Simulation summary

Calculations on NbCo2Ni (P4/mmm, tetragonal) with MACE-MPA-0 (machine-learned potential) yield a VRH shear modulus G of 123.2 GPa, a Young's modulus (Voigt–Reuss–Hill average) of 317.3 GPa, a single-crystal elastic constant C11 of 373.9 GPa, a single-crystal elastic constant C12 of 180.0 GPa, a single-crystal elastic constant C13 of 191.0 GPa and a single-crystal elastic constant C33 of 369.3 GPa.
With optB88-vdW, we obtain for KLuO2 (R-3m, rhombohedral) a volume of 15.2 Å³/atom.
Calculations on Mg4TaNbN6 (C2) with r2SCAN meta-GGA yield a volume of 10.4 Å³/atom.
With r2SCAN meta-GGA, we obtain for MgGa2SnN4 (Pmm2, orthorhombic) a crystal density of 5.553 g/cm3, an average nearest-neighbour interatomic distance of 1.971 Å, a cell parameter a of 3.291 Å, a b lattice parameter of 6.595 Å, a unit-cell parameter c of 4.663 Å and an average nearest-neighbor distance at the 4-coordinate Sn site of 2.065 Å.